Calculated properties

SiClI* → SiCl* + I* on Si/Ti-terminated Ti₅Si₃(0001); rev-vdW-DF2 (remark: this method missed its lab check; the program warned about an electronic state; further bonds break past the saddle); energy barrier for the surface reaction from the adsorbed initial state: 0.99 eV
the reaction MoCp2Cl2* → MoCpCl2* + (Cp)* on Mo(110) precovered with 14.3 Al per nm², 1.75 nm² cell; optB88-vdW//rev-vdW-DF2 (remark: the same calculation in rev-vdW-DF2 missed its lab check on clean surfaces' barriers; only an estimate, as no saddle converged); energy barrier for the surface reaction from the adsorbed initial state: 0.94 eV; transition-state energy relative to the gas-phase reactant: -0.70 eV
the reaction NH3* → NH2* + H* on Al/Co-terminated CoAl(110) precovered with 3.3 I per nm², 0.91 nm² cell; rev-vdW-DF2 (remark: this method missed its lab check on clean surfaces' barriers); energy barrier for the surface reaction from the adsorbed initial state: 0.89 eV; reverse activation barrier from the separately adsorbed products: 1.41 eV; TS energy shift, covered minus clean surface, gas-referenced: -0.14 eV
Si₂Cl₆* dissociation into SiCl₂SiCl₃* and Cl* on Si-terminated Mo₃Si(110) with 14.8 preadsorbed F atoms per nm², surface cell area 1.35 nm²; rev-vdW-DF2 (remark: this method missed its lab check on clean surfaces' barriers; the surface itself rearranges; the layer rearranges into a lower form than its reference; the layer has a lower arrangement that the search missed; counts from the reactant's rearranged layer; the top may be too high, as its layer is in a higher form than the reactant's; may include a further rebuilding of the surface; a lower path may have been missed); energy barrier for the surface reaction from the adsorbed initial state: 2.43 eV
the reaction Ir(CH2CHCH2)3* → Ir(CH2CHCH2)2(CH2CHCH)* + H* on Ir(111) precovered with 1.9 CH2CHCH2 per nm², 1.61 nm² cell; RPBE//rev-vdW-DF2 (remark: the reactant is unbound in this method, so this means little); energy barrier for the surface reaction from the adsorbed initial state: 0.08 eV
elementary step Co(PF₃)₃* → Co(PF₃)₂* + PF₃* on CoSi₂(110) with mixed Co/Si termination; r2SCAN+rVV10//rev-vdW-DF2 (remark: the same calculation in rev-vdW-DF2 missed its lab check); energy barrier for the surface reaction from the adsorbed initial state: 1.01 eV
reaction Al(C2H5)3* → Al(C2H5)2* + C2H5* on Al-terminated γ-TiAl(110) precovered with 2.9 CH3CH(CH3)O per nm², surface cell area 1.37 nm²; RPBE//rev-vdW-DF2 (remark: it may split as it lands; the saddle has no imaginary mode on a rigid slab; the reactant is unbound in this method, so this means little); energy barrier for the surface reaction from the adsorbed initial state: 0.29 eV
the reaction CH3OH* → CH2OH* + H* on Rh(211) precovered with 1.7 acac per nm², 1.78 nm² cell, acac: acetylacetonate; RPBE//rev-vdW-DF2 (remark: the barrier may be too high, as the path starts above the reactants' lowest state); energy barrier for the surface reaction from the adsorbed initial state: 0.74 eV; reverse activation barrier from the separately adsorbed products: 0.59 eV
CH₃O* + SiH₂* formation from SiH₂OCH₃* on the (210) plane of HfSi with a terminating Si layer (unit cell edges b < c < a); rev-vdW-DF2 (remark: this method missed its lab check); energy barrier for the surface reaction from the adsorbed initial state: 0.53 eV
dissociation of adsorbed SiHBr₃ into adsorbed SiBr₃ and H on Mo/Si-terminated tetragonal MoSi₂(110); rev-vdW-DF2 (remark: this method missed its lab check; it probably has a faster way to split; the saddle is mainly another motion than the bond's breaking); energy barrier for the surface reaction from the adsorbed initial state: 0.30 eV; transition-state energy relative to the gas-phase reactant: -2.11 eV
fragmentation Ta(HI)NI₃(a) → TaNI₃(a) + HI(a) on (10-11)-oriented ε-TaN with nitrogen termination; rev-vdW-DF2 (remark: this method missed its lab check; only an estimate, as no saddle converged); energy barrier for the surface reaction from the adsorbed initial state: 0.61 eV
the reaction SiF3* → SiF2* + F* on Si-terminated ZrSi2(021) (axes c < a < b); optB88-vdW//rev-vdW-DF2 (remark: the same calculation in rev-vdW-DF2 missed its lab check; the barrier may be too low, as DFT didn't follow the whole path); energy barrier for the surface reaction from the adsorbed initial state: 1.06 eV
the reaction Cu(acac)2* → Cu(CH3C(O)CHC(CH2)O)(acac)* + H* on Al-terminated θ-CuAl2(001) precovered with 2.7 C2H5 per nm², 1.83 nm² cell, acac: acetylacetonate; rev-vdW-DF2 (remark: this method missed its lab check on clean surfaces' barriers; the surface itself rearranges; it may split as it lands); energy barrier for the surface reaction from the adsorbed initial state: 1.05 eV
Al(N(CH₃)₂)2F* decomposition to Al(N(CH₃)₂)2* + F* on the Al termination of Ni₂Al₃(10-11); RPBE//rev-vdW-DF2; energy barrier for the surface reaction from the adsorbed initial state: 1.21 eV; transition-state energy relative to the gas-phase reactant: -0.72 eV
reaction AlH(CH3)2* → AlH(CH3)* + CH3* on Al-terminated RuAl(100) precovered with 1.9 tmm per nm², 1.07 nm² cell, tmm: trimethylenemethane; rev-vdW-DF2 (remark: this method missed its lab check on clean surfaces' barriers); energy barrier for the surface reaction from the adsorbed initial state: 1.08 eV; reverse activation barrier from the separately adsorbed products: 0.68 eV; transition-state energy relative to the gas-phase reactant: -0.91 eV; TS energy shift, covered minus clean surface, gas-referenced: 0.41 eV
reaction Ru(hfac)2(CO)2* → Ru(CF3C(O)CC(CF3)O)(hfac)(CO)2* + H* on Ru(0001) precovered with 3.8 NH per nm², 1.59 nm² cell, hfac: hexafluoroacetylacetonate; RPBE//rev-vdW-DF2 (remark: the reactant is unbound in this method, so this means little); energy barrier for the surface reaction from the adsorbed initial state: 1.98 eV